First-principles data

1. HfO2 (Pbcn, SG 60) with europium at 6.25% of cation sites, charge neutrality being kept by oxygen vacancies at 1.56% of oxygen sites, stress-free, one quasi-random Hf30Eu2O63 cell: DFT-PBEsol (remark: not checked against measurements) pseudocubic lattice parameter, shortest axis 4.965 angstrom, intermediate pseudocubic lattice parameter 5.200 angstrom, longest pseudocubic lattice parameter 5.652 angstrom